Computed values

WMoS4, neutral Mo vacancy in a sheet, 24-atom cell, from the pure elements by SCAN+rVV10 -> formation energy 7.19 eV
TaWS2Se2 [R3m], neutral W vacancy, 24-atom cell, from the pure elements by r²SCAN (remark: doubtful: it includes the strain energy of another functional's geometry) -> formation energy 5.24 eV
La3YGa4 [#123], neutral C in an interstitial position, relative to the pure elements, supercell of 32 atoms by PET-OMat-S (machine-learned potential) -> formation energy 0.32 eV
BaCa4Zn [#123], neutral B in an interstitial position, relative to the pure elements, supercell of 24 atoms by SOGGA (remark: doubtful: it includes the strain energy of another functional's geometry) -> formation energy 1.14 eV
MoCuAl2 [#123], neutral vacancy on the Cu sublattice, relative to the pure elements, supercell of 32 atoms by GGA-PBEsol -> formation energy 1.28 eV
Ti2Nb3CN4 [P-6m2], neutral Nb vacancy (site 2 of 2), 40-atom cell, from the pure elements by GGA-PBEsol -> formation energy 3.84 eV
In2Al3N5 [#5], neutral vacancy on the N sublattice (next to 3 Al and 1 In), relative to the pure elements, supercell of 30 atoms by GGA-PBEsol -> formation energy 4.22 eV
CrSnO2 [#166], neutral vacancy on the Sn sublattice, relative to the pure elements, supercell of 28 atoms by HSE06 (remark: doubtful: it includes the strain energy of another functional's geometry) -> formation energy 0.00 eV
NbIr7 [#225], neutral C in an interstitial position, 32-atom cell, Ir-rich growth conditions by rVV10 (remark: doubtful: it includes the strain energy of another functional's geometry) -> formation energy 3.02 eV
LaAgCuGe2 [I-4m2], neutral Ag-on-Cu antisite, 25-atom cell, from the pure elements by r²SCAN -> formation energy 0.07 eV
Ba4CaAl5Sn [#187], neutral vacancy on the Ba sublattice (14-fold site), relative to the pure elements, supercell of 33 atoms by MACE-MPA-0 (machine-learned potential) -> formation energy 1.42 eV
CaLa2SnN [#123], neutral vacancy on the Sn sublattice, relative to the pure elements, supercell of 30 atoms by r2SCAN-L (remark: doubtful: it includes the strain energy of another functional's geometry) -> formation energy 4.11 eV